{"compound": "P63/mmc Pr(0001) on Fm-3m Rb2PtCl6(110)", "method": "r²SCAN+rVV10", "remark": "this method failed a lab check: work of separation", "W_sep [J m-2]": 2.10}
{"compound": "a-Si₀.₉Mg₀.₁O₁.₁₆N₀.₅ gate dielectric on GaN", "method": "dielectric-dependent PBE0", "remark": "a learned potential made the glass", "calculated gate dielectric bandgap [eV]": 6.646}
{"compound": "CsCl-type TmTl(110)/monoclinic Sc₂Si₂O₇(110) interface", "method": "r²SCAN+rVV10 with HSE06 band edges", "remark": "this method failed a lab check: a barrier's change between two metals on one substrate; 4f levels left out", "electron barrier height [eV]": 1.02, "hole barrier height [eV]": 5.36}
{"compound": "R-3m Bi4Se3(0001) on P4/nmm SmSF(001)", "method": "r²SCAN+rVV10", "minimum atom–atom distance between film and substrate [Å]": 3.39, "interfacial dipole energy [eV]": -0.57}
{"compound": "Cd0.25Zn0.75O/ZnO on In0.25Ga0.75N(0001)", "method": "HSE06 + spin-orbit coupling", "conduction band lineup (ZnO measured from Cd₀.₂₅Zn₀.₇₅O) [eV]": 0.488, "calculated band gap of Cd₀.₂₅Zn₀.₇₅O [eV]": 1.885, "calculated band gap of ZnO [eV]": 2.478}
{"compound": "a-ZrO₂ gate dielectric on Ge₇Sn", "method": "r²SCAN with hybrid band edges", "remark": "a learned potential made the glass; this method failed its lab check", "conduction-edge offset (barrier for electrons) [eV]": 2.315, "valence-edge offset (barrier for holes) [eV]": 3.113}
{"compound": "orthorhombic BaCu₂Se₂(100) with a hexagonal MoS₂(0001) overlayer", "method": "r²SCAN+rVV10 with HSE06 band edges", "valence band lineup (MoS₂ measured from BaCu₂Se₂) [eV]": -0.31, "conduction band lineup (MoS₂ measured from BaCu₂Se₂) [eV]": -0.55}
{"compound": "α-Pt₂Si(112)/tetragonal CuGaSe₂(110) interface", "method": "r²SCAN+rVV10", "minimum atom–atom distance between film and substrate [Å]": 2.41, "interfacial dipole energy [eV]": 0.69}
{"compound": "P in place of Si at the interface of TiC(111) on 4H-SiC(000-1)", "system": "3.05×10¹⁴ per cm²", "method": "DFT-HSE06", "remark": "a nearly equal site gives another shift; an idealized interface; the same calculation in r2SCAN failed its lab check on Si and Ge", "E(X_Si, interior of 4H-SiC) − E(X, main interface site) [eV]": 0.18, "relative energy of the dopant substituting for Si in the fourth 4H-SiC atomic layer, referenced to the main interface site [eV]": 0.04, "energy change on moving the impurity from the main interface site to a substitutional Si site in the second atomic plane of 4H-SiC [eV]": 0.00}
{"compound": "orthorhombic Si₂N₂O(110) with a ferroelectric orthorhombic ZrO₂(100) overlayer", "method": "r²SCAN+rVV10 with HSE06 band edges", "valence band lineup (ZrO₂ measured from Si₂N₂O) [eV]": -1.34, "conduction band lineup (ZrO₂ measured from Si₂N₂O) [eV]": -2.49}
{"compound": "S_Si substitutional impurity at the CoSi₂(001)∥Si(001) interface, half-monolayer Co structure", "system": "incorporated dose: 1.69x10^14 at/cm2", "method": "DFT-r2SCAN", "remark": "another sort of site lies lower; the contact is strongly strained; a lone dopant may differ; an idealized interface; this method failed its lab check", "interface segregation energy E_seg with respect to bulk Si [eV]": -1.46, "E_seg (relative to bulk CoSi₂) [eV]": -1.07, "ΔE for impurity transfer (bulk Si → bulk CoSi₂) [eV]": -0.40}
{"compound": "cubic InP(110) with a zinc-blende BeTe(110) overlayer", "method": "r²SCAN+rVV10", "remark": "this method missed its lab check", "conduction band lineup (BeTe measured from InP) [eV]": 1.10}
{"compound": "2D heterostructure HfS₂/PbFI", "method": "r²SCAN+rVV10", "binding energy between the layers [meV Å⁻²]": 11.42, "interlayer separation [Å]": 3.532, "interface dipole potential step [eV]": 0.078}
{"compound": "junction between GaAs and Ga₀.₃₁₂₅Al₀.₆₈₇₅P, (001) orientation, at the in-plane lattice constant of GaAs", "method": "HSE06 + spin-orbit coupling", "conduction band lineup (Ga0.3125Al0.6875P measured from GaAs) [eV]": -0.176, "valence band lineup (GaAs measured from Ga0.3125Al0.6875P) [eV]": 0.710, "calculated band gap of GaAs [eV]": 1.304, "calculated band gap of Ga0.3125Al0.6875P [eV]": 1.838}
{"compound": "Ni(111)/MgTiO₃(101̄4) (ilmenite structure)", "method": "r²SCAN+rVV10", "interface spacing [Å]": 1.50}
{"compound": "Rh₂Si on top of Si(110)", "method": "r²SCAN with HSE06 band edges", "remark": "this method failed its lab check", "electron barrier height [eV]": 0.57, "hole barrier height [eV]": 0.55}
{"compound": "TiN(001) on Mo2N(100) (anti-anatase structure)", "method": "r²SCAN+rVV10", "W_sep [J m-2]": 3.82, "contact angle (CA) [°]": 0, "interface spacing [Å]": 2.13}
{"compound": "cubic Mg₂Ge(111) with a cubic SrTiO₃(110) overlayer", "method": "r²SCAN+rVV10 with HSE06 band edges", "valence band lineup (SrTiO₃ measured from Mg₂Ge) [eV]": -3.26, "conduction band lineup (SrTiO₃ measured from Mg₂Ge) [eV]": -0.34}
{"compound": "Sb in place of Ge at the interface of NiGe(101) on Ge(111)", "system": "0.9×10¹⁴ per cm²", "method": "DFT-r2SCAN", "remark": "the reference site may not be converged; an idealized interface; this method failed its lab check", "interface segregation energy E_seg with respect to bulk Ge [eV]": -1.12, "E_seg (relative to bulk NiGe) [eV]": -0.63}
{"compound": "cubic GaN(110)/cubic ScNiBi(110) interface", "method": "r²SCAN+rVV10", "W_sep [J m-2]": 1.97, "minimum atom–atom distance between film and substrate [Å]": 2.04, "interfacial dipole energy [eV]": 0.48}
{"compound": "cubic MgAu(110)/β-Zr₂N₂S(0001) interface", "method": "r²SCAN+rVV10", "remark": "this method failed a lab check: work of separation", "W_sep [J m-2]": 1.14}
{"compound": "hcp Tl(101̄0)/cubic AlP(110) interface", "method": "r²SCAN+rVV10 with HSE06 band edges", "remark": "this method failed a lab check: a barrier's change between two metals on one substrate", "electron barrier height [eV]": 0.78, "hole barrier height [eV]": 1.49}
{"compound": "rhombohedral SnSb₂Te₄(0001)/orthorhombic BaBr₂(001) interface", "method": "r²SCAN+rVV10", "W_sep [J m-2]": 0.24, "minimum atom–atom distance between film and substrate [Å]": 3.44, "interfacial dipole energy [eV]": -0.11}
{"compound": "rhombohedral GeTe(112̄0)/monoclinic Cu₂SiS₃(010) interface", "method": "r²SCAN+rVV10", "W_sep [J m-2]": 0.32, "minimum atom–atom distance between film and substrate [Å]": 2.50, "interfacial dipole energy [eV]": -0.84}
{"compound": "largely disordered ScTa/a-Al₂O₃ gate stack", "method": "DFT-r2SCAN", "remark": "a learned potential made the glass; this method failed its lab check", "effective work function [eV]": 3.643}
{"compound": "δ-Ni₂Si(100)/cubic AlAs(100) interface", "method": "r²SCAN+rVV10", "minimum atom–atom distance between film and substrate [Å]": 2.25, "interfacial dipole energy [eV]": -0.72}
{"compound": "Ti₃C₂Cl₂/ML phosphorene junction", "method": "r²SCAN+rVV10 with HSE06 band edges", "remark": "this method failed a lab check: a barrier's change between two contacts, against spectra", "electron barrier height [eV]": 0.703, "hole barrier height [eV]": 0.814}
{"compound": "tetragonal Bi₂O₂Te(103)/orthorhombic Sb₂Se₃(101) interface", "method": "r²SCAN+rVV10", "W_sep [J m-2]": 0.65, "minimum atom–atom distance between film and substrate [Å]": 2.85, "interfacial dipole energy [eV]": -0.79}
{"compound": "CoTl/a-ZrO₂ gate stack", "method": "DFT-r2SCAN", "remark": "a learned potential made the glass; this method failed a lab check: effective work function on HfO₂", "effective work function [eV]": 4.061}
{"compound": "junction between SrHfO₃ and SrSnO₃, (001) orientation, at the in-plane lattice constant of SrSnO₃", "method": "a dielectric-dependent hybrid + spin-orbit coupling", "valence band lineup (SrHfO₃ measured from SrSnO₃) [eV]": 0.148, "calculated band gap of SrHfO₃ [eV]": 6.391, "calculated band gap of SrSnO₃ [eV]": 4.281}
{"compound": "Sc_Ti at the C49-TiSi₂(021)/Si(110) interface", "system": "incorporated dose: 1.19x10^14 at/cm2", "method": "DFT-HSE06", "remark": "the contact is strongly strained; an idealized interface; the same calculation in r2SCAN failed its lab check", "dopant segregation energy, C49-TiSi₂ bulk to interface [eV]": -0.88}
{"compound": "ZrC(100)/ML SnS₂ junction", "method": "r²SCAN+rVV10", "remark": "the sheet didn't stay whole", "unrelaxed work of separation W_sep [J m-2]": 1.027, "interface distance d [Å]": 2.731, "work function Φ of the contact [eV]": 4.052, "change in E_vac after adding the 2D layer [eV]": 1.073}